First-principles data

hexagonal Fe7Ir (space group P-6m2, hexagonal), external pressure of 4 GPa
functional: r²SCAN
lattice parameter along the a axis: 4.957 Å
c lattice constant: 3.895 Å
crystallographic density D_x: 11.68 g/cc
avg. NN distance r_NN: 2.396 Å
mean distance between the iridium site and the 12 closest atoms: 2.467 Å

tetragonal Al3GaS4 (space group I-42m, tetragonal), external pressure of 2.5 GPa
functional: r²SCAN
density of electronic states g(E) within roughly 0.2 eV on either side of the Fermi level: 0.062 states/eV per atom

Pd2NiSi6 (space group I4/mmm)
functional: PBEsol
volume per atom: 14.9 A^3/atom

orthorhombic Co9Cu (space group Amm2, orthorhombic)
functional: PBEsol
remark: doubtful: it includes the strain energy of another functional's geometry
formation energy from the elements: 0.05 eV per atom